DFT results

clean Cu(111), reaction Hf(MeCp)2Me(OMe) → Hf(MeCp)2(OMe)* + Me* (Hf(MeCp)2Me(OMe) = methoxo(methyl)bis(methylcyclopentadienyl)hafnium), 1.48 nm² surface unit cell by RPBE//r²SCAN+rVV10 (remark: not checked against measurements) -> ΔE, separated reactants → adsorbed products 1.60 eV
β-phase Si3N4(0001) with mixed surface termination, 6.0 NH2 plus 6.0 NH per nm², etch step (*N)SiF3 + H2O(g) → *NH + SiF3(OH)(g) (H2O breaking the last Si-N back bond; once the site has reacted with 2 HF; the site also has a dative bond), surface unit cell of 1.50 nm² by r²SCAN+rVV10 (remark: the reference surface relaxed to a lower form) -> bond distance of the new N–H bond in the final state 1.01 Å
free film of polar orthorhombic (Pmn21) HfO2, bare, from bulk and surface energies alone by LDA on r²SCAN+rVV10 geometries (remark: the same calculation in r2SCAN+rVV10 missed its lab check; rough under about 2 nm) -> thickness below which it is more stable than the monoclinic (P21/c) phase (at that phase's density) 0.67 nm
SiH3⁻ + Sn DEA channel of gaseous Sn(SiH3) by PBE0-D3(BJ)//ωB97X-D3(BJ) (remark: not checked against measurements; an atom's spin-orbit lowering may be too small) -> thermochemical threshold Eth(0 K) 0.85 eV
Si2H6 adsorbed on bare cubic TaN(100), distorted, coverage 0.65 per nm², intact by RPBE (remark: the same calculation in r2SCAN+rVV10 missed its lab check; distant slab atoms move, so it may depend on the cell's size; the thin slab distorts; the surface is metastable, as it has a lower form; at best metastable, as a reacted form is lower in r2SCAN+rVV10) -> energy of adsorption, negative when adsorption is favorable -0.33 eV
4H-SiC in P63mc, #186, complex of a substitutional B impurity at the C site and a C vacancy defect (B_{C}–Vac_{C}), 4H polytype, charge 0, spin 1/2, on the quasi-cubic site of C and the quasi-cubic site of C, about C1 symmetry, nucleus: Si with 2 C at 1.87 Å and 1 B at 1.92 Å, 3.23 Å from the atom with the most spin by HSE06 -> Voronoi spin population of the atom 0.113 electrons, s-projected spin magnetization within the atom's PAW sphere 0.010 electrons, atomic p spin population ρp (PAW sphere) 0.028 electrons, atomic d spin population ρd (PAW sphere) 0.008 electrons
+2 charged peroxide defect (self-trapped holes) in amorphous indium gallium zinc oxide (In:Ga:Zn = 5:1:6), on atoms within a few Å of an O site at the top of the valence band, originally bonded to Ga at 1.88 Å, Zn at 2.00 Å, In at 2.15 Å, Zn at 2.17 Å by HSE06 (relaxed in HSE06) (remark: a learned potential made the glass; not checked against measurements, and a related check on crystals missed; one site in one model; includes a lasting rearrangement of the glass) -> transition level ε(+2/0) measured down from the CBM 1.34 eV, transition level ε(+2/+1) measured down from the CBM 0.73 eV, transition level ε(+2/0) measured from the VBM 0.88 eV, transition level ε(+2/+1) measured from the VBM 1.48 eV
gas-phase reaction SiF4 → SiF3 + F by ωB97M-V//PBE0-D3(BJ) -> bond dissociation enthalpy at 298 K 681.2 kJ/mol, reaction free energy at 298 K and 1 bar 634 kJ/mol, reaction free energy at 500 K and 1 bar 602 kJ/mol, reaction free energy at 700 K and 1 bar 570 kJ/mol
Si0.5Ge0.5(100)-(2×1), with one H on each dimer atom, Mo atom (in ClMoO2; bonded to 2 O and Cl, and to Si of the surface) of the adsorbed product of the step Si-H* + MoO2Cl2 → Si-MoO2Cl* + HCl, coverage 0.82 per nm² by PBEsol ΔSCF on r²SCAN+rVV10 geometries (remark: not checked against measurements; one random arrangement of the alloy; the product may have lower forms; less sure, as electrons probably drifted into a level that the hole pulls down; less sure for a transition metal in a compound) -> EB(Mo 3d5/2) − EB(Mo 3d5/2, Mo bonded to 2 O and 2 Cl in MoO2Cl2 gas) -4.29 eV
amorphous SiO2, one H2 molecule, at one cell's bottleneck, in a ring of 9 Si and 9 O atoms, centred 2.6 Å from the nearest atom of the undisturbed glass, closest contact H to O 2.39 Å by transition-state theory on r²SCAN+rVV10 (remark: not checked against measurements; a learned potential made the glass; one of the path's saddles is unconfirmed, so the barrier may be too low; uncertain by an order of magnitude or more) -> log₁₀ gas permeability in mol·m/(m²·s·Pa), that cell, dilute limit, 25 °C -13.0, log₁₀ gas permeability in mol·m/(m²·s·Pa), that cell, dilute limit, 200 °C -12.7, log₁₀ gas permeability in mol·m/(m²·s·Pa), that cell, dilute limit, 400 °C -12.5, log₁₀ gas permeability in mol·m/(m²·s·Pa), that cell, dilute limit, 900 °C -12.1
gaseous FeH(CO)2, name: dicarbonylhydridoiron by PBE0-D3(BJ)//ωB97X-D3(BJ) (remark: a ground state's spin is unsure) -> electronic spin-state splitting E_doublet − E_quartet 0.24 eV
gas-phase dissociative ionization e⁻ + Ni(OMe) → Ni + OCH3⁺ (rearranged) + 2 e⁻ by PBE0-D3(BJ)//ωB97X-D3(BJ) (remark: not checked against measurements; the double hybrid and the other functionals disagree) -> thermochemical threshold Eth(0 K) 9.93 eV
Al(N(CH3)2) adsorbed on Al/Ni-terminated NiAl(110) by rev-vdW-DF2 -> total net Bader charge summed over the adsorbate atoms 0.84 e, ΔWF on adsorption, 0.94 nm² per adsorbate -0.63 eV, maximum harmonic vibrational wavenumber of the adsorbate 2986 1/cm
InGaZnO4 in the amorphous state, O atom (neighbours Ga at 1.83 Å (which has 4 O), In at 2.11 Å (6 O), In at 2.18 Å (5 O)), melt-quench model no. 8, without defects, 1 eV smearing, energy calibration from the experimental ZnO peak position by LAK with a full core hole on r²SCAN geometries (remark: not checked against measurements; a learned potential made the glass) -> σ_peak (O K-edge absorption, 1st of 2 peaks) 0.87 Mb, maximum cross-section σ_max of O K-edge absorption peak 2 of 2 0.89 Mb
tetragonal (P42/nmc) HfO2 with Nb on 12.5% of the cation sites and N on 6.25% of the anion sites, stress-free, one quasi-random Hf28Nb4O60N4 cell by r²SCAN+rVV10 -> effective coordination number around Nb 4.6, mean bond length around Nb 1.963 Å, effective coordination number around Hf 6.6, mean bond length around Hf 2.136 Å, effective coordination number around O 3.2, mean bond length around O 2.120 Å
vacant O site near the boundary between non-crystalline HfO2 and non-crystalline In3GaZn2O8, 6.3 Å into the amorphous In3GaZn2O8 from interface 2, total charge +2, reaction: H in the O vacancy + H on a nearby anion → the vacancy + H2 by HISS (remark: one path at one site in one model; an end point may not be fully relaxed; not checked against measurements) -> energy barrier from the initial state to the transition state 1.47 eV